Mo(CO)6 adsorbate on a bare silicon (100) substrate, p(2×2) buckled-dimer surface, molecularly adsorbed at 0.85 per nm² | r2SCAN+rVV10 (remark: at best metastable, as a reacted form is lower in r2SCAN+rVV10) | net Bader charge of the adsorbate: -1.57 e | change in vacuum level on adsorption: -0.18 eV
the gas-phase dissociative electron attachment e⁻ + SnH → Sn + H⁻ | CCSD(T)//ωB97X-D3(BJ) (remark: not checked against measurements; an atom's spin-orbit lowering may be too small) | E<sub>th</sub> (thermochemical, 0 K): 1.79 eV
NaPt<sub>3</sub>O<sub>4</sub> in Pm-3n, r2SCAN-relaxed structure | r2SCAN+SOC + Boltzmann transport with a constant mean free path (remark: not checked against measurements) | three-axis-averaged transverse orbital Δρ/ρ(0) at Bℓ = 100 T nm (ℓ the mean free path): 1.0 % | three-axis-averaged transverse orbital Δρ/ρ(0) at Bℓ = 1000 T nm (ℓ the mean free path): 31 % | orbital magnetoresistance with field parallel to current (average of three axes, B times mean free path = 100 T nm): 0.034 % | orbital magnetoresistance with field parallel to current (average of three axes, B times mean free path = 1000 T nm): 0.49 %
SiH(NMe2)3 adsorbed on Si0.5Ge0.5(100)-(2×1), with one H on each dimer atom, coverage 0.82 × 10¹⁴ cm⁻², molecular state | rev-vdW-DF2//r2SCAN+rVV10 (remark: not checked against measurements; one random arrangement of the alloy) | ΔE<sub>ads</sub> (negative means binding): -0.53 eV